Task: estimate the DFT (r2SCAN) result for an O vacancy with 2 H atoms added near the interface between Al₂O₃ and In₀.₅Ga₀.₅As(110) (a-Al₂O₃ region, distance d = 0.3 Å from interface 1, Al₂O₃ on the top In₀.₅Ga₀.₅As(110) face) (remark: one site in one model; this method missed its lab check).
Answer: As-H bond length (charge state +2) 1.500 Å, harmonic As-H stretch wavenumber (charge state +2) 2274 cm-1, anharmonic As-H stretch wavenumber (charge state +2) 2206 cm-1, harmonic As-D stretch wavenumber (charge state +2) 1619 cm-1 and anharmonic As-D stretch wavenumber (charge state +2) 1584 cm-1